| Compound | System | Theory | Remark | Isotropic part of the ¹H hyperfine tensor [MHz] | ¹H HFCC (smallest-magnitude principal component) [MHz] | Principal ¹H hyperfine coupling constant of intermediate magnitude [MHz] | Principal value of A(¹H) with the largest magnitude [MHz] |
|---|---|---|---|---|---|---|---|
| a-InGaZnO4 obtained at a quenching rate of 3 K ps⁻¹ | H atom (neighbours Zn at 1.66 Å (which has 4 O); nearest O at 2.10 and 2.19 Å) at interstitial H (charge 0; as H on metal; nearest metals Zn at 1.7 Å, Ga at 2.2 Å, Ga at 2.7 Å, In at 2.9 Å and Zn at 3.2 Å) | r²SCAN | a learned potential made the glass; this form is never the stable one in HSE06 | 804 | 802 | 803 | 806 |